{"formula": "a shorted capacitor of polar (Pca21) Hf0.5Zr0.5O2 (001) between W(110) electrodes", "case": "8 cation planes thick, ordered alloy, bcc W strained to fit the film, abrupt single-domain model, polarization counted from cubic fluorite, polarized from bottom to top, with one added H atom between cation planes 3 and 4 from the bottom, one per 79 Å², neutral cell, planes counted from the interface that the polarization points away from", "xc": "r²SCAN+rVV10", "remark": "not checked against measurements", "average Bader charge of the cations in cation plane 1 [e]": 2.43, "average Bader charge of the cations in cation plane 2 [e]": 2.67, "average Bader charge of the cations in cation plane 3 [e]": 2.67, "average Bader charge of the cations in cation plane 4 [e]": 2.66, "average Bader charge of the cations in cation plane 5 [e]": 2.67, "average Bader charge of the cations in cation plane 6 [e]": 2.67}